Calculated properties

Crystal  Symmetry  Functional  Computed band gap [eV]
W2SSe3  P3m1  RPBE  0.86